DFT results

(010)-oriented MgCd3O4 surface in Amm2, 12.9 Å film by DFT (r2SCAN) -> ⟨d_NN⟩ 2.057 Å, slab thickness between the outermost nuclei 11.58 Å, minimum nearest-neighbour distance 1.948 Å
M'-YTaO4 in P2/c, F substituting for O (4-fold site), 1 in 16 by DFT-PBE -> total spin moment per cell 1 Bohr magnetons
B2PN in Cm by GFN1-xTB (tight binding) -> calculated Vickers hardness (empirical relation) 30.75 GPa, longitudinal sound speed in the polycrystalline material 12.69 km s⁻¹, transverse wave speed c_T in a polycrystalline solid 8.009 km s⁻¹, Debye temperature Θ_D from the average sound velocity 1275 K
GeTe (germanium monotelluride), film, in (11-20) orientation,, about 13 Å thick, with Sn for the outermost Ge by DFT-PBE -> ⟨d_NN⟩ 2.880 Å, vertical height h between the lowest and highest atoms 10.95 Å, distance from a substituted site to the nearest host atom in the film 2.960 Å
CoNiSi4 in R-3m, neutral Si-on-Ni antisite defect, 24-atom cell by DFT-PBEsol -> average outward movement of the atoms coordinating the defect site 0.095 Å, largest displacement magnitude among host-lattice atoms 0.098 Å
GaAlSb2 in R3m by PBE+D3(BJ) -> computed energy of the lowest unoccupied state relative to the highest occupied state 0.151 eV
NiAs-type PtSn, Ni-for-Pt substitution, 1 in 16 by DFT-PBEsol -> substitution energy E_sub 0.6 eV
(010)-oriented orthorhombic lithium gallium sulfide surface, 7.9 Å film by optB88-vdW -> computed E_g 2.8 eV; vs experiment: bulk LiGaS2 (Pna21): band gap 4.15 eV